Within r2SCAN on r2SCAN+rVV10 geometries, a surface Ru atom (bonded to H and 9 Ru, and to C of the adsorbate; level with the adsorbate-free surface's top heavy atom; one of 2 alike) beside intact adsorbed MgCp2 on clean Ru(0001) surface (adsorbed at an areal density of 0.99/nm²) (remark: partly dissociated, with a bond stretched by over 18%) is found to have a ground-state partial charge on Ru from Bader analysis of 0.02 e and a Bader charge of Ru with the core hole (hole charge included) of -0.26 e. Within r2SCAN on r2SCAN+rVV10 geometries, a surface Ru atom (bonded to H, 6 Al and 4 Ru, and to Al of the adsorbate; 0.1 Å above the adsorbate-free surface's top heavy atom) beside intact adsorbed AlHMe2 on clean RuAl(110) (adsorbed at an areal density of 1.00/nm²) (remark: partly dissociated, with a bond stretched by over 18%; at best metastable, as a reacted form is lower) is found to have a ground-state partial charge on Ru from Bader analysis of -1.96 e and a Bader charge of Ru with the core hole (hole charge included) of -1.80 e.